La2Fe2Al2C in C2/m by GGA-PBEsol => density of states within about 0.4 eV of the Fermi level 0.767 states/eV per atom
enargite (Cu3AsS4), (100)-plane biaxial strain: +1% by LDA => density of states within about 0.4 eV of the Fermi level 0.192 states/eV per atom
CaMo2O5 in P21/m, +3% biaxial strain in the (100) plane by r²SCAN => density of states within about 0.4 eV of the Fermi level 0.441 states/eV per atom, energy relative to the unstrained cell 16.84 meV/atom, mean in-plane stress, positive in tension 6.357 GPa
intermetallic Al4PtNi in #10 by HSE => density of states within about 0.4 eV of the Fermi level 0.266 states/eV per atom
TaSi7C2Ge6 in #44 by TPSS => density of states within about 0.4 eV of the Fermi level 0.230 states/eV per atom
V2Se5 in P21/m by TASK => density of states within about 0.4 eV of the Fermi level 0.360 states/eV per atom, spin polarisation near the Fermi level 47.20 %, largest spin moment on one atom 1.777 μB
Ta2CO in #123 by TM => density of states within about 0.4 eV of the Fermi level 0.469 states/eV per atom
SnMo3Se8 in R-3 by PBEsol+SOC => density of states within about 0.4 eV of the Fermi level 0.651 states/eV per atom, largest spin moment on one atom 1.079 μB, largest orbital moment on one atom, in size 0.008 μB
iron cobalt sulfide (FeCo3S4) in #121 by r2SCAN+D3(BJ) (remark: doubtful) => density of states within about 0.4 eV of the Fermi level 0.366 states/eV per atom, spin polarisation near the Fermi level -49.27 %, highest zone-centre vibration of the computed cell 368.3 cm⁻¹, largest spin moment on one atom 2.813 μB
intermetallic AlPd3 in #166 by LDA => density of states within about 0.4 eV of the Fermi level 0.750 states/eV per atom
CrCuSi2Te6 in #146 by optPBE-vdW => density of states within about 0.4 eV of the Fermi level 0.513 states/eV per atom, spin polarisation near the Fermi level 1.96 %, largest spin moment on one atom 2.904 μB
intermetallic AlSnCu in #46 by OFR2 => density of states within about 0.4 eV of the Fermi level 0.315 states/eV per atom
intermetallic Nb3V3Ir2 in #155 by rMS-RPBEl => density of states within about 0.4 eV of the Fermi level 0.796 states/eV per atom, energy of mixing from Nb3Ir and V3Ir in the Pm-3n structure 41.03 meV/atom
intermetallic Ti3CoIr2Al6 in #65, pressure: 15 GPa by SCAN => density of states within about 0.4 eV of the Fermi level 0.552 states/eV per atom
cubic SrFeO3 by GGA-PBEsol => density of states within about 0.4 eV of the Fermi level 0.240 states/eV per atom, spin polarisation near the Fermi level -33.45 %, largest spin moment on one atom 2.676 μB; vs experiment: ordered moment 2.7 μB (perovskite, for Fe, 77 K, helical spin structure)
intermetallic Nb10CoRh in #12 by v2-sregTM => density of states within about 0.4 eV of the Fermi level 0.910 states/eV per atom
Cr2MoMn in R-3m by GGA-PBEsol (remark: doubtful) => density of states within about 0.4 eV of the Fermi level 1.350 states/eV per atom, spin polarisation near the Fermi level 16.00 %, shear modulus (Hill average) 117.0 GPa, Young's modulus (Hill average) 296.6 GPa, elastic constant C11 363.0 GPa, elastic constant C12 131.2 GPa
intermetallic Au2Ni3AgIn2 in #21 by r²SCAN => density of states within about 0.4 eV of the Fermi level 0.635 states/eV per atom, shear modulus (Hill average) 27.41 GPa, Young's modulus (Hill average) 77.35 GPa, highest zone-centre vibration of the computed cell 200.8 cm⁻¹, energy of mixing from AuAg2In and AuNi2In in the I-4m2 structure 49.30 meV/atom, Poisson's ratio (Hill average) 0.411
intermetallic HfAuAl in #38 by HSEsol (remark: doubtful: the cells may differ in a second way, such as a distortion that only some of them made, so their differences needn't come from the stated change) => density of states within about 0.4 eV of the Fermi level 0.400 states/eV per atom
Ba3CaMg2 in P4/mmm by HSE => density of states within about 0.4 eV of the Fermi level 0.946 states/eV per atom
Y10BC in #12 by r²SCAN => density of states within about 0.4 eV of the Fermi level 1.292 states/eV per atom, highest zone-centre vibration of the computed cell 519.8 cm⁻¹
intermetallic ScIrRhGa in #119 by r²SCAN => density of states within about 0.4 eV of the Fermi level 0.230 states/eV per atom
niobium vanadium carbide (NbVC) in #122 by optB88-vdW => density of states within about 0.4 eV of the Fermi level 0.689 states/eV per atom
L10 MnPd in P4/mmm, -2.25% uniaxial strain along [110], other dimensions held by GGA-PBEsol => density of states within about 0.4 eV of the Fermi level 0.548 states/eV per atom, highest zone-centre vibration of the computed cell 238.8 cm⁻¹, largest spin moment on one atom 3.783 μB, energy relative to the unstrained cell 6.487 meV/atom, uniaxial stress, positive in tension -6.649 GPa; vs experiment: unstrained MnPd (CuAuI type, P4/mmm): ordered moment 4.4 μB (for Mn, 298 K, neutron diffraction)
Y6PO12 in #148 by GGA-PBEsol => density of states within about 0.4 eV of the Fermi level 0.590 states/eV per atom, shear modulus (Hill average) 67.26 GPa, Young's modulus (Hill average) 174.5 GPa, elastic constant C11 230.6 GPa, elastic constant C12 109.7 GPa, elastic constant C13 87.96 GPa
Ta2Co3Ru3 in Fmmm by r²SCAN => density of states within about 0.4 eV of the Fermi level 0.972 states/eV per atom, highest zone-centre vibration of the computed cell 272.6 cm⁻¹, energy of mixing from TaCo3 and TaRu3 in the Pm-3m structure 26.60 meV/atom
Zn3Ge3P3SbAs2 in Cm by r2SCAN+SOC => density of states within about 0.4 eV of the Fermi level 0.055 states/eV per atom
ordered Sn0.5Ge0.5MoO4 in #44 by BLYP (remark: not the ground state) => density of states within about 0.4 eV of the Fermi level 0.305 states/eV per atom, spin polarisation near the Fermi level 15.37 %, largest spin moment on one atom 1.486 μB
lanthanum aluminum carbide (LaAl3C3) in #194 by PBEsol+SOC => density of states within about 0.4 eV of the Fermi level 0.241 states/eV per atom
ordered Zr0.5Ti0.5B2 in #191, (1+1) SL by HISS => density of states within about 0.4 eV of the Fermi level 0.098 states/eV per atom
Y2SbTe in #12 by OFR2 => density of states within about 0.4 eV of the Fermi level 0.398 states/eV per atom
iron cobalt platinum boride (FeCo2PtB2) in #42 by GGA-PBEsol => density of states within about 0.4 eV of the Fermi level 0.928 states/eV per atom, spin polarisation near the Fermi level -50.56 %, highest zone-centre vibration of the computed cell 570.6 cm⁻¹, largest spin moment on one atom 1.979 μB